DFT results

## tin dioxide, Na diffusing interstitially, rutile, +1 charge state
RPA+ on r2SCAN's orbitals results
remark: this method missed its lab check
migration barrier (along [0 0 1]): 0.26 eV

## ZnAl2S4 (space group I-4), (001) surface, ending in half a plane of Al over 2 S, from the bulk band edges
HSE06 results
ionization energy: 8.68 eV

## Ba2SrO3 (space group Immm), self-trapped electron
r2SCAN results
remark: no self-trapped carrier was found
trapping energy: 0.00 eV

## GaAs, N migration by the interstitial mechanism, zinc-blende, charge -1
RPA+ on r2SCAN's orbitals results
migration barrier (in all three dimensions): 1.63 eV

## Fe3V2Ge2(10-11) (space group #160), top layer half a plane of Ge, then V, from the bulk band edges
HSE06 results
electron affinity: 3.37 eV

## BeLiP (space group #129), v(Be) defect
r2SCAN with HSE06 band edges results
transition level above valence band (0/-2): 0.26 eV
transition level below conduction band (0/-2): 1.51 eV

## CdxZn1−xTe (x = 0.371) (space group #216), substitutionally disordered alloy
r2SCAN+rVV10 results
mean nearest neighbour distances (Cd–Te): 2.80 Å
mean nearest neighbour distances (Zn–Te): 2.65 Å

## Li2ZnSnSe4 (space group Pc), Sn on Zn's site
r2SCAN with HSE06 band edges results
unpaired electrons (charge +2): 0.00
unpaired electrons (charge +1): 1
unpaired electrons (charge 0): 0.00
unpaired electrons (charge -1): 1
unpaired electrons (charge -2): 0.00

## Ca2Pt3O8 (space group R-3m), O vacancy, site 6c at 0 0 0.1
r2SCAN with HSE06 band edges results
remark: further charges may be stable
emission width at 300 K (hole capture at charge -1): 0.40 eV

## 4H-silicon carbide (space group #186), O(i)–N(i) center
r2SCAN results
remark: N_i–O_i can rearrange into a lower defect; the host may rearrange around N_i–O_i(+1)
transition level above valence band (+2/+1): 0.14 eV
transition level above valence band (+1/-1): 1.16 eV

## V2O9Se2 (space group #14), W(V) defect, site multiplicity 4, Wyckoff letter e, coordinates 0.04 0.17 0.43
r2SCAN+rVV10 with HSE06 band edges results
emission width at 300 K (hole capture at charge 0): 0.54 eV

## TaAg3S4 (space group #215), Cl(S) defect, at the chemical potential limit most favorable to the defect
r2SCAN+rVV10 with HSE06 band edges results
formation energy with Fermi level in mid gap: 1.81 eV